Calculated properties

a collision-limit estimate on r²SCAN-D4//PBE0-D3(BJ) gives the gas-phase reaction AlMe2(tBu) → AlMe2 + tBu (remark: not checked against measurements) an upper-limit estimate of log10(k∞ / s⁻¹) at T = 400 °C of -0.4.

a collision-limit estimate on PBE0-D3(BJ) predicts that the gas-phase reaction WOF4(PH3) → WOF4 + PH3 (remark: not checked against measurements) has an upper-limit estimate of log10(k∞ / s⁻¹) at T = 200 °C of 11.9 and an upper-limit estimate of log10(k∞ / s⁻¹) at T = 300 °C of 12.7.

a collision-limit estimate on CCSD(T)//PBE0-D3(BJ) gives the gas-phase reaction GaCl3(py) → GaCl3 + pyridine (py: pyridine) (remark: not checked against measurements) an upper-limit estimate of log10(k∞ / s⁻¹) at T = 200 °C of 1.9.

a collision-limit estimate on CCSD(T)//PBE0-D3(BJ) gives the gas-phase reaction NbF5(PH3) → NbF5 + PH3 (remark: not checked against measurements) an upper-limit estimate of log10(k∞ / s⁻¹) at T = 200 °C of 11.2, an upper-limit estimate of log10(k∞ / s⁻¹) at T = 300 °C of 12.2 and an upper-limit estimate of log10(k∞ / s⁻¹) at T = 400 °C of 12.8.

a collision-limit estimate on ωB97M-V//PBE0-D3(BJ) gives the gas-phase reaction Ti(iPr)(OMe)3 → Ti(OMe)3 + iPr (remark: not checked against measurements) an upper-limit estimate of log10(k∞ / s⁻¹) at T = 200 °C of -1.6, an upper-limit estimate of log10(k∞ / s⁻¹) at T = 300 °C of 2.2 and an upper-limit estimate of log10(k∞ / s⁻¹) at T = 400 °C of 4.9.

a collision-limit estimate on PBE0-D3(BJ) gives the gas-phase reaction Hf(OMe)3(OiPr) → Hf(OMe)3 + OiPr (remark: not checked against measurements) an upper-limit estimate of log10(k∞ / s⁻¹) at T = 200 °C of -32.4, an upper-limit estimate of log10(k∞ / s⁻¹) at T = 300 °C of -23.2 and an upper-limit estimate of log10(k∞ / s⁻¹) at T = 400 °C of -16.7.

a collision-limit estimate on ωB97M-V//PBE0-D3(BJ) gives the gas-phase reaction [Zn(Me-amd)2]2 → 2 Zn(Me-amd)2 (Me-amd: N,N'-dimethylacetamidinato) (remark: not checked against measurements) an upper-limit estimate of log10(k∞ / s⁻¹) at T = 200 °C of 5.5, an upper-limit estimate of log10(k∞ / s⁻¹) at T = 300 °C of 8.1 and an upper-limit estimate of log10(k∞ / s⁻¹) at T = 400 °C of 9.9.

a collision-limit estimate on r²SCAN-D4//PBE0-D3(BJ) gives the gas-phase reaction Pd(PF3)4 → Pd(PF3)3 + PF3 (remark: not checked against measurements) an upper-limit estimate of log10(k∞ / s⁻¹) at T = 200 °C of 9.3, an upper-limit estimate of log10(k∞ / s⁻¹) at T = 300 °C of 11.1 and an upper-limit estimate of log10(k∞ / s⁻¹) at T = 400 °C of 12.5.

a collision-limit estimate on CCSD(T)//PBE0-D3(BJ) gives the gas-phase reaction MgCp(OtBu) → MgCp + OtBu (remark: not checked against measurements) an upper-limit estimate of log10(k∞ / s⁻¹) at T = 200 °C of -27.7, an upper-limit estimate of log10(k∞ / s⁻¹) at T = 300 °C of -19.7 and an upper-limit estimate of log10(k∞ / s⁻¹) at T = 400 °C of -14.0.

a collision-limit estimate on CCSD(T)//PBE0-D3(BJ) gives the gas-phase reaction [ZnHMe]2 → 2 ZnHMe (remark: not checked against measurements) an upper-limit estimate of log10(k∞ / s⁻¹) at T = 200 °C of 11.2, an upper-limit estimate of log10(k∞ / s⁻¹) at T = 300 °C of 12.2 and an upper-limit estimate of log10(k∞ / s⁻¹) at T = 400 °C of 12.8.

a collision-limit estimate on ωB97M(2)//PBE0-D3(BJ) gives the gas-phase reaction Ag(hfac)(PH3) → Ag(hfac) + PH3 (hfac: hexafluoroacetylacetonato) (remark: not checked against measurements) an upper-limit estimate of log10(k∞ / s⁻¹) at T = 200 °C of 3.6, an upper-limit estimate of log10(k∞ / s⁻¹) at T = 300 °C of 6.0 and an upper-limit estimate of log10(k∞ / s⁻¹) at T = 400 °C of 7.6.

a collision-limit estimate on PBE0-D3(BJ) gives the gas-phase reaction Ti(NCO)(OMe)3 → Ti(OMe)3 + NCO (remark: not checked against measurements) an upper-limit estimate of log10(k∞ / s⁻¹) at T = 200 °C of -27.0, an upper-limit estimate of log10(k∞ / s⁻¹) at T = 300 °C of -18.9 and an upper-limit estimate of log10(k∞ / s⁻¹) at T = 400 °C of -13.2.